Calculated properties

HSE06 gives Nd₅GaGe₂O₁₃ [P2₁/m, no. 11] (remark: 4f levels left out) a theoretical energy band gap of 5.3 eV.
r2SCAN+rVV10 predicts that Ta7W [Pm-3] has a theoretical energy band gap of 0.0 eV.